Calculated properties

Q: What does DD-RSH-CAM give for an interstitial nickel atom (Niᵢ) in Al7 N8 Sc1 (space group Cm) (chemically ordered alloy) (remark: a lower state may be missing; this method missed its lab check)?
A: The highest stable charge is 2 e and the lowest stable charge is -1 e.

Q: What does RPBE on rescaled r²SCAN geometries give for interstitial C in Pd (space group Fm-3m) (most stable site, C next to 6 Pd, C taken from diamond) (remark: the same calculation in r2SCAN missed its lab check on heats of solution; run without spin, though r2SCAN would give the crystal moments)?
A: The solution energy (without zero-point energy) is 0.39 eV.

Q: What does HSE06 on r²SCAN geometries give for a Ga atom (bonded to 4 O; 3.58 Å from the defect) at interstitial H (charge +1; as a hydroxyl; nearest metals Zn at 2.5 Å, Zn at 2.5 Å, In at 2.6 Å, Zn at 2.7 Å and Ga at 3.1 Å) in amorphous InGaZnO₄ (remark: such values missed their lab check; a learned potential made the glass; includes a lasting rearrangement of the glass)?
A: The quadrupole coupling C_Q of ⁷¹Ga is 17.2 MHz.

Q: What does r²SCAN on r²SCAN+rVV10 geometries give for an O atom (in HHfI2O; bonded to H and Hf; accepting an H bond from O) of the adsorbed product of the step O-HfI3* + H2O → O-HfI2(OH)* + HI (earlier: HfI4 binds at O-H and loses I as HI) on (101) face of alpha-cristobalite SiO₂ carrying 4.9 hydroxyls per square nanometre as single silanols (areal coverage of 0.61 per square nanometer) (remark: the product may have lower forms)?
A: The Bader charge of O (ground state) is -1.28 e, the Bader charge of O (with the core hole, counting its charge) is -0.79 e and the adsorbate's gain of Bader electrons with the core hole (which overstates the charge transfer) is 0.15.

Task: estimate the ωB97M-V//ωB97X-D3(BJ) result for the appearance of S⁺ from gaseous ReS₂ under electron impact (co-products: ReS + 2 e⁻) (remark: not checked against measurements; a ground state's spin is unsure).
Answer: thermochemical threshold energy at 0 K 15.38 eV

Q: What does transition-state theory on r²SCAN+rVV10 give for one CO molecule in organosilicate glass (SiCOH) with CH2 as a quarter of its bridges (modelled as Si32C16O48H32) (at one cell's bottleneck, in a ring of 12 Si, 3 C and 9 O atoms, centred 1.73 Å from the nearest atom of the undisturbed glass, closest contact C to H 2.29 Å) (remark: not checked against measurements; the glass is a bond-switching model; uncertain by an order of magnitude or more; a real film may be far more permeable)?
A: The log10 of the permeability in mol/(m s Pa) (that cell's, dilute gas, 25 °C) is -17.8, the log10 of the permeability in mol/(m s Pa) (that cell's, dilute gas, 200 °C) is -16.6 and the log10 of the permeability in mol/(m s Pa) (that cell's, dilute gas, 400 °C) is -16.0.

Task: estimate the rev-vdW-DF2 result for an ordered monolayer of the phosphonic acid C10H6F17O3P (R-PO(OH)2 → RPO3H* + H*, R = 1H,1H,2H,2H-perfluorodecyl, H* on a surface anion) on bare monoclinic WO3(001) (remark: this kind of calculation missed its lab check; at one density or more, protons moved, so the layer isn't quite the equation's product).
Answer: packing density with the lowest energy per molecule (out of 1.84 and 3.69) 1.84 molecules/nm²

Task: estimate the r²SCAN result for substitutional Ni on the Ru site at the (111) intrinsic stacking fault in Ru (space group Fm-3m).
Answer: Bader charge of Ni (on the site nearest the fault plane) 0.02 e, distance from Ni to its nearest atom (on the site nearest the fault plane) 2.618 Å, Bader charge of Ni (far from the fault) 0.02 e, distance from Ni to its nearest atom (far from the fault) 2.666 Å and relaxation volume (far from the fault) -2.6 Å³

Task: estimate the RPBE//rev-vdW-DF2 result for O3 adsorbed on Pt(111) (remark: the same calculation in rev-vdW-DF2 missed its lab check on binding energies).
Answer: harmonic free energy of adsorption at 10 Pa (200 °C) 0.21 eV, harmonic free energy of adsorption at 10 Pa (300 °C) 0.46 eV and harmonic free energy of adsorption at 10 Pa (400 °C) 0.70 eV

Task: estimate the ωB97M-V//r²SCAN+rVV10 result for the etch step CHF3(g) → CHF2 (on 1 Hf and 1 O) + F (on 2 Hf) (CHF3 breaking its C-F bond) on HfO₂(001) (monoclinic phase, bare surface) (1.06 nm² supercell) (remark: not checked against measurements; the surface is metastable, as it has a lower form).
Answer: activation barrier (from the adsorbed state) 0.78 eV, transition-state energy (relative to the separated reactants) 0.11 eV, reverse barrier 3.40 eV and overall barrier (largest rise from any state to a later one) 0.78 eV

Task: estimate the GGA-PBEsol result for Hf6 Ni1 Sb2 (space group P-62m) (cell and coordinates from the r²SCAN meta-GGA).
Answer: mean Fermi velocity 3.76 ×10⁵ m/s

Q: What does r²SCAN+rVV10 give for GeCl₄/fluorinated α-Al₂O₃(0001) (15.3 bridging F nm⁻²) (non-dissociative adsorption, θ = 0.73 nm⁻²)?
A: The net Bader charge on the adsorbate is 0.02 e and the vacuum level shift on adsorption is 0.01 eV.